Calculated properties

Compound & System & Method & Total iron spin population [electrons] & Total gallium spin population [electrons] & Total nitrogen spin population [electrons] & Total oxygen spin population [electrons] \\
\hline
GaN & O–Fe complex (O$_{N}$–Fe$_{Ga}$), charge q = 0, electron spin 2, symmetry ≈ Cs & DD-PBE0 on HSE06 geometries & 3.61 & 0.07 & 0.27 & 0.04 \\